DFT results

When the carbon-fluorine pair (C_Si–F_C) in 4H-SiC (at the h site of Si and the k site of C, spin moment 1 μB in charge state 0 and 0 μB in charge state -1) is calculated with DD-r2SCAN, the ε(0/-1) − E_v is 3.13 eV and the E_c − ε(0/-1) is 0.38 eV.
When the oxidative addition reaction Ru(C6H6) + PH3 → RuH(C6H6)(PH2) in the gas phase is calculated with PBE0-D3(BJ)//ωB97X-D3(BJ) (ωB97X-V for some structures) (remark: the same calculation in ωB97M-V missed its lab check on activation energies), the enthalpy barrier at 298 K with respect to the free reactants on the singlet potential energy surface is -116.6 kJ/mol.
When an ordered monolayer of the phosphonic acid C7H9O3P (R-PO(OH)2 → RPO3H* + ½ H2, R = benzyl) on pristine (110) facet of Mo (4.77 molecules per square nanometre, with 2 in the computational cell) is calculated with optB88-vdW on rev-vdW-DF2 geometries (remark: this kind of calculation missed its lab check; such changes were mostly too negative; noisy by about 0.05 eV), the ΔΦ is -2.31 eV.
When a C atom (in C2H5Al; bonded to 3 H and Al) of reacted AlMe2Cl (split into C2H5Al (on Ta), H (on Ta) and Cl (on Ta)) on pristine tantalum (110) substrate (θ = 0.81 nm⁻²) is calculated with RPBE ΔSCF on r2SCAN+rVV10 geometries (remark: not checked against measurements; other products may be lower; a charge-transfer final state, so the main line may lie higher), the C 1s CLS (reference: C bonded to 3 H and Al in AlMe2Cl gas, WF of the adsorbate-free surface added) is -1.60 eV.